## RhPtNiGa (F-43m, No. 216), under biaxial strain of +2.25% in the (110) plane, other dimensions fixed
PBEsol results
density of states within about 0.2 eV of the Fermi energy: 1.180 states/eV per atom
mean carrier speed at the Fermi energy: 1.829 10⁵ m/s
spin polarization near the Fermi level: -67.39 %
highest spin moment of any atom: 0.604 μ_B
magnetocrystalline anisotropy K per atom (K > 0 for an easy axis): 0.005 meV/atom
K_MCA (> 0 for an easy axis): 0.061 MJ/m³